compound	system	method	remark	result
borophosphosilicate glass with three B and two P to 14 Si (modelled as Si28B6P4O75)	one NH3 molecule, at one cell's lowest site, centred 2.17 Å from the nearest atom of the undisturbed glass, closest contact N to B 1.67 Å, at rest	r2SCAN+rVV10	the glass is a bond-switching model	molecular Bader charge 0.10 e; largest bond distance within the molecule 1.024 Å; largest single-atom displacement of the glass network 0.43 Å; strain energy E_strain of the host glass 1.28 eV
CH3CHCHC(a) → CH3CCHC(a) + H(a) on the Al-terminated (001) face of θ-CuAl2	-	harmonic transition-state theory on optB88-vdW//rev-vdW-DF2	the same calculation in rev-vdW-DF2 missed its lab check on barriers	log10 of the forward rate constant in s⁻¹ at 200 °C 0.7; log10 of the forward rate constant in s⁻¹ at 300 °C 2.9; log10 of the forward rate constant in s⁻¹ at 400 °C 4.4
orthorhombic HfO2 (Pca21, No. 29) with 12.5% of its cations replaced by Y, one (001) cation plane being filled before the adjacent one is started, and 3.12% of its O sites left vacant to balance the charge	no applied stress or strain, modeled with a Hf28Y4O62 cell	DFT (LDA)	not checked against measurements; a more distorted form of the stress-free polar phase is lower	orientationally averaged ε_∞ 5.02
P at the Σ11 (113)[1-10] symmetric tilt grain boundary in fcc Ir	one solute atom per 0.86 nm²	DFT-r2SCAN	this method missed its lab check	E_seg at the most favorable segregation site, relative to a substitutional site in bulk Ir (negative if bound) -0.98 eV
sapphire (alumina)	substitutional Ta on the Al site	r2SCAN with HSE06 band edges	-	ZPL energy for hole capture by the +1 charge state 4.52 eV; lattice reorganization energy λ (h⁺ capture, initial q = +1) 1.10 eV; mean phonon energy ħω for hole capture at q = +1 92 meV; Huang–Rhys factor (lower bound) for hole capture in the +1 charge state 11.9; classical activation barrier to radiationless hole capture at a centre of charge +1 2.67 eV; PL FWHM (300 K, hole capture, initial charge +1) 0.77 eV
otherwise H-covered Si(001)-2×1 with unrebonded SB steps	reaction Cl* + H* → HCl(g) (recombinative desorption) at two neighbouring atoms of a step's edge (Si-Cl and Ge-H), 4.73 nm² cell	r2SCAN+rVV10	a state with two lone dangling bonds may have a lower, spin-polarized form; its electronic state is in doubt	zero-point correction to ΔE_rxn, to the separated products -0.07 eV
wurtzite GaN with Nd on 8.33% of the cation sites	stress-free, one quasi-random Ga44Nd4N48 cell, single domain	DFT (LDA)	not checked against measurements	elastic stiffness constant C11 314 GPa; elastic stiffness constant C12 136 GPa; elastic stiffness constant C13 110 GPa; elastic stiffness constant C33 339 GPa; elastic stiffness constant C44 82 GPa
one Bi atom on free-standing nanoporous graphene with a pore made by removing one carbon hexagon, its 6 rim atoms replaced by O	-	rev-vdW-DF2 on r2SCAN+rVV10 geometries	not checked against measurements; the top is a crossing of two electronic states	barrier to cross the sheet from its landing position 1.06 eV